Simulation summary

compound; symmetry; system; theory; remark; result
Hf2CN; R-3m; -; LDA; -; DOS within ~0.4 eV of EF 0.234 states/eV per atom
PdNi; R-3m; -; r²SCAN; -; "DOS within ~0.4 eV of EF 1.125 states/eV per atom; electron spin polarization in an energy window around EF -64.94 %; highest spin moment of any atom 0.906 μB"
Al2NAs; P3m1; -; r²SCAN; -; DOS within ~0.4 eV of EF 0.072 states/eV per atom
Be2Ta; Fd-3m; molybdenum dopant on a tantalum site, 1 in every 8 substituted; r2SCAN+SOC; -; DOS within ~0.4 eV of EF 0.534 states/eV per atom
In6GaSb7; R3m; neutral indium-on-antimony antisite (site 5 of 7), cell size N_atoms = 42; r²SCAN; -; DOS within ~0.4 eV of EF 0.146 states/eV per atom
TiMoNi4; F-43m; neutral molybdenum-on-titanium antisite, cell size N_atoms = 24; PBEsol; -; "DOS within ~0.4 eV of EF 1.390 states/eV per atom; electron spin polarization in an energy window around EF -0.78 %; highest spin moment of any atom 0.167 μB"
ordered YTe0.5Se0.5; R-3m; neutral tellurium vacancy, cell size N_atoms = 28; WC; -; DOS within ~0.4 eV of EF 0.476 states/eV per atom
TiSSe; P-3m1; Br substituting for S, 1 in 8; rev-vdW-DF2; doubtful; DOS within ~0.4 eV of EF 0.451 states/eV per atom
Nb2WMoSe8; Pmm2; neutral selenium vacancy (next to 2 Mo and 1 Nb), cell size N_atoms = 24; GFN1-xTB (tight binding); -; DOS within ~0.4 eV of EF 0.509 states/eV per atom
ScCo2; Fd-3m; neutral H interstitial, 24-atom cell; PBE; -; "DOS within ~0.4 eV of EF 1.139 states/eV per atom; electron spin polarization in an energy window around EF -48.41 %; highest spin moment of any atom 1.123 μB"
SnSi3C2Ge2; P3m1; neutral silicon-on-germanium antisite (3-fold site), cell size N_atoms = 32; PBE; -; DOS within ~0.4 eV of EF 0.091 states/eV per atom
PbSiGe2; P3m1; neutral lead vacancy (next to 4 Ge), cell size N_atoms = 32; LAK; -; DOS within ~0.4 eV of EF 0.254 states/eV per atom